First-principles data

formula, system, theory, remark, result
"slab model of the orthorhombic Pca21 HfO2 (101) surface (free-standing, 8 cation layers)", "polar axis [001], O → N on the + face and O → F on the − face, 1 each per 36 Å²", HSE06 on r²SCAN+rVV10 geometries, not checked against measurements, "surface energy γ (mean of both faces, relative to the crystal and free HF and NH3 and H2O at 0 K) 1.79 J/m^2; energy relative to the bulk monoclinic (P21/c) phase and free HF and NH3 and H2O at 0 K 581.3 meV per cation; energy of the parent bulk crystal relative to the bulk monoclinic (P21/c) phase 72.4 meV per cation; energy change from the bare film (per pair of charges put on the faces, taking up HF and NH3 and giving off H2O, negative if favorable) -0.596 eV; vacuum-level shift on going from the negatively to the positively polarised face -0.73 eV; ΔIP vs. bare film (bulk VBM reference, mean of both surfaces) 0.46 eV"
"amorphous mixed oxide of indium, gallium and zinc in the atomic proportions 2:1:1", "Ga atom (with a share of the trapped electrons; neighbours O at 1.89, 1.93, 2.01 and 2.31 Å; nearest metal Zn at 2.73 Å; 1.78 Å from the defect) at an O vacancy (charge 0; the missing O was bonded to 1 In, 1 Ga and 2 Zn; nearest metals In at 1.5 Å, Ga at 1.8 Å, Zn at 1.8 Å, Zn at 2.8 Å and Ga at 3.7 Å)", DFT (r2SCAN), not checked against measurements; a learned potential made the glass; with the core hole its sign may differ, "Ga 1s BE shift (initial state only) vs. mean Ga BE of the defect-free film 0.54 eV; Ga 1s binding energy shift in the initial-state approximation, relative to the same atom without the defect 0.21 eV"